Calculations on interstitially dissolved O at the Σ5 (210)[001] symmetric tilt GB of fcc Cu (0.14 nm² of boundary per O atom, tensile test along the boundary normal at T = 0 K, in-plane lattice constants held fixed, 30-site bicrystal, shortest in-plane dimension 3.6 Å, boundary separation 12 Å, zero strain at the length of the solute-free bicrystal) with DFT-r2SCAN yield a d_Cu–Cu, most-stretched bond, at 0% strain of 2.71 Å.